Computed values

We ran r2SCAN+rVV10 on the reaction S-S + CH3OH → S-OCH3 + H-S of one molecule with one S-S bond in amorphous GeS2 network (at one 2.06 Å bond picked for a low product, with the attacked S bonded to 1 S and 1 Ge, and the leaving S to 1 S and 1 Ge at an angle of 95° to the bond, before the molecule comes) (remark: a learned potential made the glass) and found that its Bader charge on the attacked S atom is -0.32 e and its Bader effective charge of the departing S atom is -0.32 e.